DFT results

We ran r²SCAN+rVV10 on lutetium-doped zinc blende Al0.83Sc0.17N, 2.08 at.% on the cation sublattice (zero stress, one Al39Sc8LuN48 special quasirandom structure (SQS)) (remark: not checked against measurements) and found that its energy difference from the wurtzite phase, E − E_wurtzite is 76.3 meV per formula unit. When Ti-doped rocksalt Al0.67Sc0.33N with Ti on 18.8% of cation sites and charge-compensating cation vacancies on 6.25% (zero stress, one Al20Sc16Ti9N48 special quasirandom structure (SQS)) is calculated with DFT (r2SCAN) (remark: the same calculation in r2SCAN+rVV10 missed its lab check), the energy difference from the wurtzite phase, E − E_wurtzite is -13.2 meV per formula unit.